Computed values

YMnC2 (Cmcm), spins up-down-up-down by DFT-HSE06 → average DOS within approximately ±0.4 eV of the Fermi level 0.193 states/eV per atom, largest single-site spin moment (m_max) 2.242 μB
Ca3Hf2Se7 (No. 139) by BLYP → average DOS within approximately ±0.4 eV of the Fermi level 0.111 states/eV per atom